First-principles data

monoclinic AlB12C2 (Cm, no. 8) by r²SCAN → occupation n_3p per Al atom 1.2, occupation n_2p per B atom 2.4, occupation n_2p per C atom 3.4, centroid of the occupied C 2p PDOS (E_VBM = 0) -4.30 eV
monoclinic Bi2IrRhHf2 (Pm, no. 6) by r2SCAN+SOC → spin splitting of the valence band 14 meV, spin splitting of the conduction band 0.00 meV, k-linear conduction-band spin-splitting coefficient 0.13 eV Å
rhombohedral Al3GaPd4 (R-3m, no. 166) by r²SCAN → calculated band-gap energy 0.0 eV
cubic IrLuRa2O6 (Fm-3m, no. 225) by HSE06 → magnitude of the largest Ir magnetic moment within atomic spheres 0.92 μ_B, magnitude of the largest O magnetic moment within atomic spheres 0.11 μ_B
rhombohedral SnGaCl3 (R-3, no. 148) by r2SCAN+rVV10 → E_form -1.0 eV per atom
CaCo4(TeO3)4Cl2 (C2/c) by r2SCAN+U+rVV10 → m_e* along b 2.8 m0, electron m* at 8° relative to the c axis 3.0 m0, electron eff. mass (8° off the (100) normal) 8.2 m0
Gd2Fe17C3 (R-3m) by r²SCAN → plasma energy 2.20 eV, RMS Fermi velocity 2.10 ×10⁵ m/s, ρλ 23.8 ×10⁻¹⁶ Ω m², minimum plasma frequency 2.11 eV, ω_p,max 2.37 eV, ρλ along the most favorable axis 21.5 ×10⁻¹⁶ Ω m²
trigonal Cu2BaGeS4 (P3121, no. 152) by r²SCAN → occupation n_5p per Ba atom 6.0, centroid of the occupied Ba 5p PDOS (E_VBM = 0) -12.68 eV, occupation n_3d per Cu atom 9.8, centroid of the occupied Cu 3d PDOS (E_VBM = 0) -1.71 eV, occupation n_4s per Ge atom 1.2, centroid of the occupied Ge 4s PDOS (E_VBM = 0) -10.72 eV